Computed values

With WC+SOC, we obtain for cubic TiNbMo2 (space group Fm-3m) a DOS within ~0.2 eV of E_F of 1.091 states/eV per atom and a Fermi-surface average of v_F of 5.070 10⁵ m/s.

Calculations on CuNiAgIn2 (space group Cm) with PBEsol yield a calculated E_g of 0.0 eV.

With r2SCAN+SOC, we obtain for ScZrP2 (space group I41/amd) a formation energy from the elements of -1.6 eV/atom.

With HSE06, we obtain for orthorhombic Al2BP3 (space group Imm2) a calculated E_g of 1.6 eV.

Calculations on orthorhombic Sr2PdPtGe6 (space group Amm2) with PBEsol yield a DOS within ~0.4 eV of E_F of 0.327 states/eV per atom, a Hill shear modulus of 35.44 GPa, a Hill-averaged Young's modulus of 93.39 GPa, a highest Gamma-point phonon wavenumber of the calculated cell of 240.4 cm⁻¹, an energy of mixing ΔE_mix (reference states: SrPdGe3 and SrPtGe3, both in space group I4mm) of 1.233 meV per atom and a VRH Poisson's ratio of 0.318.

Calculations on trigonal NaGaS2 (space group P-3m1) with PBEsol yield an electron effective mass of 0.44 m0.

Calculations on trigonal Sc5FeSe6 (space group P-31m) (on the lattice of Sc5FeTe6) with PBEsol yield a lowest zone-center optical phonon frequency (negative if imaginary) of -81.42 cm⁻¹.

With r2SCAN, we obtain for cubic Pb6SiO8 (space group F-43m) an E_onset (α = 10 μm⁻¹) of 3.429 eV, an optical reflectance for 589 nm light of 16.43 %, a refractive index at a wavelength of 589 nm of 2.363, an optical extinction coefficient at a wavelength of 589 nm of 0.000, a refractive index at a wavelength of 193 nm of 1.596 and an optical extinction coefficient at a wavelength of 193 nm of 1.485.

Calculations on cubic Zr3As (space group Pm-3n) with PET-OMat-S (machine-learned potential) yield a B_0 of 100 GPa.

With vdW-DF-C09, we obtain for trigonal RbLiCdF6 (space group P312) a formation energy from the elements of -2.1 eV/atom.

With PET-MAD-S 1.6 (machine-learned potential), we obtain for rhombohedral Cs2Rb2CdP2 (space group R-3m) a B_0 of 14 GPa.

With mBEEF, we obtain for Ba2MgF6 (space group P-3m1) an electron effective mass of 0.95 m0.